At the r2SCAN meta-GGA level, Al5P2As3 (R3m) (-1% biaxial strain in the (0001) plane) shows a directional harmonic mean hole mass ⟨1/mh*⟩⁻¹ of 0.322 m₀.

According to DFT (PBEsol), TlInSeTe (Ima2) (+2% biaxial strain in the (010) plane, other dimensions held) has a directional harmonic mean hole mass ⟨1/mh*⟩⁻¹ of 0.357 m₀, a strain energy Es of 4.174 meV per atom and a mean in-plane stress (negative in compression) of 1.283 GPa.

At the WC level, Cd₃ZnSe₄ (P3m1) (+4.5% shear strain between [11-20] and [1-100]) shows a directional harmonic mean hole mass ⟨1/mh*⟩⁻¹ of 0.190 m₀, a strain energy Es of 2.341 meV per atom and a shear stress of 0.628 GPa.

At the SCAN level, SrTi₂SnO₆ (P4/mmm) (remark: doubtful) shows a directional harmonic mean hole mass ⟨1/mh*⟩⁻¹ of 0.829 m₀.

At the DFT (PBEsol) level, GeSi2N4 (Pm) (+3% uniaxial strain along [100], other dimensions held) shows a directional harmonic mean hole mass ⟨1/mh*⟩⁻¹ of 1.242 m₀ and an applied uniaxial stress (σ > 0 for tension) of 10.52 GPa.

At the DFT (PBEsol) level, Sr₃ScNbO₇ (I4mm) shows a directional harmonic mean hole mass ⟨1/mh*⟩⁻¹ of 1.520 m₀.

At the PBEsol+U level, HfZr₂SnO₈ (Pmm2) (remark: doubtful) shows a directional harmonic mean hole mass ⟨1/mh*⟩⁻¹ of 1.455 m₀.

At the r2SCAN meta-GGA level, Rb2S3 (Cmc21) (on the lattice of K2S3) (remark: doubtful) shows a directional harmonic mean hole mass ⟨1/mh*⟩⁻¹ of 2.504 m₀.